Calculated properties

| Compound | Symmetry | Method | Formation energy [eV/atom] |
|---|---|---|---|
| Cs₂CeAc₂S₆ | C2/m, no. 12 | r²SCAN+rVV10 | -2.1 |
| HfPd4Au3 | P4/mmm | r2SCAN | -0.5 |
| V2WAl | P4/mmm | r2SCAN | -0.2 |
| FePd₄Cu₅ | P4/mmm, no. 123 | r2SCAN | -0.1 |
| Sn2GeBr6 | P-3m1 | r²SCAN+rVV10 | -0.7 |
| SrLaPt₄ | F-43m, no. 216 | r2SCAN | -1.1 |
| TlUSe₃ | C2/m, no. 12 | r²SCAN+rVV10 | -1.0 |
| RbCuPuTeSe₂ | P2₁/m, no. 11 | r²SCAN+rVV10 | -1.2 |
| MgHfZn₁₇ | R3m, no. 160 | r2SCAN | -0.1 |
| Sc3Zn4Si2 | P-62m | r2SCAN | -0.6 |
| RbSnP₂S₇ | C2, no. 5 | r²SCAN+rVV10 | -0.6 |
| Pd₈AlSb₂ | Immm, no. 71 | r2SCAN | -0.5 |
| YAgAu | P4/mmm | r2SCAN | -0.6 |
| CuRe₂(NH₃)₄O₈ | P-1, no. 2 | r²SCAN+U+rVV10 | -1.0 |
| AcTaS4 | I41/amd | r²SCAN+rVV10 | -1.7 |
| RbSrLaBr₆ | P-31c, no. 163 | r²SCAN+rVV10 | -2.2 |
| RuPtGa₂ | P4/mmm, no. 123 | r2SCAN | -0.5 |
| RbNaCdCl₄ | P2₁/m, no. 11 | r²SCAN+rVV10 | -1.8 |
| K2AcPuO6 | P21/c | r2SCAN | -2.7 |
| CuAgZn₂ | P4/mmm, no. 123 | r2SCAN | -0.1 |
| BaErReN4 | P21/m | r2SCAN | -1.1 |
| Ba₅Cr₃O₁₂F | P6₃, no. 173 | r²SCAN+U | -2.8 |
| TiTaS4 | C2/m | r²SCAN+rVV10 | -1.4 |
| Cs₂Li₂PbBr₆ | C2/m, no. 12 | r²SCAN+rVV10 | -1.6 |
| CrMnCo₂ | P4/mmm, no. 123 | r2SCAN | 0.1 |
| Y₂Ni₄IrGa₃ | P-4m2, no. 115 | r2SCAN | -0.5 |
| YTiSbO6 | P312 | r2SCAN | -2.8 |
| CaLa₂YRh | P4/mmm, no. 123 | r2SCAN | -0.3 |
| KNaCuSi4O10 | P-1 | r2SCAN | -2.6 |
| BaPd₂P | I4₁/amd, no. 141 | r²SCAN+rVV10 | -0.8 |
| Ag₁₂ZnSn₃ | P4/mmm, no. 123 | r2SCAN | 0.0 |
| CuMgNiF₆ | P4₂nm, no. 102 | r²SCAN+U | -2.6 |